DFT results

Measurements on undoped Si3N4 (amorphous) find a band gap of 5.0 eV (298 K). rSCAN predicts that neutral V_N in willemite-II Si3N4 (space group I-43d) (28-atom cell) has a calculated widest gap in the density of states around EF of 2.014 eV and a calculated energy gap between occupied and unoccupied states of 0.000 eV.
MACE-MPA-0 (machine-learned potential) gives a (11-20) slab of Zr2IrAuSn2 (space group R3m) (11.3 Å film) a surface formation energy of 1.35 J/m².
PBE+D3(BJ) gives Ga substituting for Ge in SnGeSe4 (space group P-3m1) (1 in 4) a lattice constant a of 3.764 Å, a lattice constant c of 11.37 Å, a doped-site bond distance d_avg, averaged over the 6 nearest neighbours of 2.622 Å and a relative change in volume per atom of -1.834 %.
LDA predicts that a (11-20) slab of IrPtAu2 (space group P-6m2) (6.9 Å film) has a near-Fermi-level density of states (DOS, window half-width ≈ 0.2 eV) of 0.992 states/eV per atom.
In experiments on SrAl4 (I4/mmm), a = 4.46 Å (BaAl4 type (D1_3), X-ray diffraction). PBE gives SrAl4 (space group I4/mmm) a lattice constant a of 4.461 Å and a lattice constant c of 11.27 Å.
PBEsol gives Li2S3 (space group Cmc21) an average electron effective mass of 0.59 m0.
PBE gives a (11-20) slab of SrMg2Bi2 (space group P-3m1) (9.7 Å film) a calculated lowest direct band-gap energy E_dir of 0.696 eV.
PBE predicts that NbWAl10 (space group P312) has a lattice constant a of 4.960 Å and a lattice constant c of 8.961 Å.
PBE0@PBE gives a sheet of LiBiCl4 (space group C2/m) (1 layer) a valence band maximum below the vacuum level of 8.50 eV.
r2SCAN gives Li2AuGa (space group F-43m) a near-Fermi-level density of states (DOS, window half-width ≈ 0.2 eV) of 0.282 states/eV per atom and a ⟨vF⟩ of 10.87 10⁵ m/s.
PBEsol predicts that a (100) slab of MgHg2Zn3O6 (space group C2) (5.1 Å film) has a valence band maximum below the vacuum level of 6.00 eV.
MEAM (force field) predicts that MnCoNi6 (space group P4/mmm) has a V/N of 11.1 Å³ per atom.
r2SCAN predicts that Ti_Bi (site 1 of 2) in Bi2GaAlO6 (space group R3) (1 in 8) has an energy of substitution of -3.19 eV.
revPBE gives Fe4Ni3PdB8 (space group Cm) a mixing energy relative to FeNiB2 and FePdB2 in the Pmn21 structure of 19.22 meV/atom.
PBEsol predicts that F_O (next to 3 Ca and 3 Sr) in Sr2CaO3 (space group P-3m1) (under -2.4% of biaxial strain in the (0001) plane ({111} on the underlying cubic axes), 1 in 12) has a calculated widest gap in the density of states around EF of 3.106 eV and a calculated energy gap between occupied and unoccupied states of 0.000 eV.
EAM (force field) gives Fe3Co2Ni (space group P4/mmm) an elastic constant C44 of 120.2 GPa, a VRH Poisson's ratio of 0.341, a longitudinal wave speed cL in a polycrystal of 5.420 km s⁻¹, a polycrystalline transverse sound velocity of 2.660 km s⁻¹ and a Debye temperature from elastic constants of 394.9 K.
revTPSS predicts that a free-standing 2D crystal of W2MoS4Se2 has a valence band maximum below the vacuum level of 5.58 eV.
mBJ predicts that MgCd2PAs (space group P3m1) has a calculated widest gap in the density of states around EF of 0.909 eV and a calculated energy gap between occupied and unoccupied states of 0.909 eV.
PBE predicts that a (110)-oriented slab of NaTl (about 8 Å thick, with Cd for the outermost Na) has a near-Fermi-level density of states (DOS, window half-width ≈ 0.2 eV) of 0.649 states/eV per atom.
r2SCAN gives CoNiPt6Si8 (space group Cm) a near-Fermi-level density of states (DOS, window half-width ≈ 0.4 eV) of 0.244 states/eV per atom and a mixing energy relative to NiPt3Si4 and CoPt3Si4 in the Pm structure of -1.371 meV/atom.
PBE predicts that ZrTi3O8 (space group Cmmm) has a V/N of 11.3 Å³ per atom.
MS2 predicts that a free-standing 2D crystal of CdCl2-type CdBr2 (2 layers) has a conduction band minimum below the vacuum level of 3.80 eV.
r2SCAN+D3(BJ) gives MgGeN2 (space group P3m1) a V/N of 11.8 Å³ per atom.
PBE gives TaC (space group Amm2) a calculated energy gap of 0.00 eV.
PBE predicts that Zr5C2N3 (space group R-3m) (remark: doubtful: it includes the strain energy of another functional's geometry) has a ΔEf of -1.43 eV per atom.
r2SCAN+rVV10 predicts that a sheet of YCBr (space group C2/m) (1 layer) has a work function Φ of 4.55 eV.
r2SCAN predicts that a (100) slab of YRh2Si2 (space group I4/mmm) (8.0 Å film) has a surface formation energy of 2.08 J/m².
LDA predicts that ZrFe6Si3Ge3 (space group P3m1) (remark: not the ground state; doubtful: it includes the strain energy of another functional's geometry) has a mixing energy relative to ZrFe6Ge6 and ZrFe6Si6 in the P6/mmm structure of 11.65 meV/atom.
LDA gives a free-standing 2D crystal of FeI2 (space group P-3m1) (3 layers) a work function Φ of 5.22 eV.
PET-MAD-S 1.6 (machine-learned potential) predicts that a (110) slab of rock-salt PbS (6.4 Å film) has a surface formation energy of 0.68 J/m².
PBEsol predicts that cubic Cs2AgInCl6 has a ΔEf of -1.46 eV per atom.
r2SCAN predicts that a (111) slab of face-centered cubic Ru (8.8 Å film) has a near-Fermi-level density of states (DOS, window half-width ≈ 0.2 eV) of 1.629 states/eV per atom.